We ran HSE06 ΔSCF on r2SCAN+rVV10 geometries on an O atom (in C6H15O6Si; bonded to C and O) of the adsorbed product of the step O-Si(OEt)3* + O3 → O-Si(OEt)2(OCHMe-OOOH)* (earlier: Si(OEt)4 binds at O-H and loses OEt as EtOH) on hydroxylated α-cristobalite SiO$_2$(101) (single silanols, 4.9 OH/nm²) (0.61 nm⁻² coverage) (remark: its lab check passed, but had no case like this; the product may have lower forms) and found that its BE(O 1s) relative to E$_{vac}$ of the surface prior to adsorption (single-line experimental calibration) is 539.65 eV and its ΔBE(O 1s) vs. the substrate peak is 1.70 eV. When an O atom (in C9H21O3Ti; bonded to C and Ti; one of 2 alike) of the adsorbed product of the step O-H* + Ti(OiPr)4 → O-Ti(OiPr)3* + iPrOH on hydroxylated monoclinic HfO$_2$(001) surface (7.6 bridging OH/nm²) (0.95 nm⁻² coverage) is calculated with PBEsol ΔSCF on r2SCAN+rVV10 geometries (remark: its lab check passed, but had no case like this; the product may have lower forms), the BE(O 1s) relative to E$_{vac}$ of the surface prior to adsorption (single-line experimental calibration) is 535.98 eV and the ΔBE(O 1s) vs. the substrate peak is 0.57 eV.